First-principles data

At the DFT-PBEsol level, Ti₂CSn MAX phase (under uniaxial strain of +1% in the [0001] direction) (remark: doubtful: the result may have an error that comes from the set-up or the analysis) shows a ρc (phonon-limited, 300 K) of 25.21 uOhm cm.
At the DFT-PBEsol level, ZrTiN2 (space group P4/mmm) (1 + 1 superlattice) shows a ρc (phonon-limited, 300 K) of 17.69 uOhm cm and an electron mean free path at 300 K of 3.425 nm.
At the DFT-PBEsol level, AlB2-type zirconium boride (at 10 GPa) (remark: doubtful) shows a ρc (phonon-limited, 300 K) of 4.890 uOhm cm. In experiments on ZrB2 (hexagonal, P6/mmm) at ambient pressure, the resistivity is 9.2 μΩ cm.
At the DFT-r2SCAN level, B11 ZrAg (space group P4/nmm) (remark: doubtful) shows a ρc (phonon-limited, 300 K) of 18.14 uOhm cm and an electron-phonon coupling constant λ of 0.281.
At the DFT-PBEsol level, beryllium (space group P6₃/mmc) (+2.4% strain along the [0001] axis, no transverse cell relaxation) shows a ρc (phonon-limited, 300 K) of 5.114 uOhm cm and an electron mean free path at 300 K of 60.95 nm. In the lab, unstrained Be (P63/mmc) shows a resistivity of 3.58 μΩ cm (single crystal, along c, at standard temperature).
According to DFT-PBEsol, hexagonal close-packed zinc metal has a ρc (phonon-limited, 300 K) of 8.756 uOhm cm, an electron-phonon coupling constant λ of 0.552 and an electron mean free path at 300 K of 13.29 nm. In the lab, Zn (P63/mmc) shows a resistivity of 6 μΩ cm (along c, heading says room temperature, text says near 0 C) and an electron–phonon coupling constant of 0.37 (recommended thermodynamic lambda).
At the DFT-r2SCAN level, F1 Na2 (space group P-3m1) (remark: doubtful) shows a ρc (phonon-limited, 300 K) of 206.0 uOhm cm and an electron-phonon coupling constant λ of 0.095.